At the optB88-vdW level, β-Ga2O3 (space group C2/m, #12) (+2.4% biaxial strain in the (001) plane) shows a strain-induced change in total energy of 12.00 meV/atom and a mean in-plane stress σ_∥ (positive = tensile) of 7.570 GPa.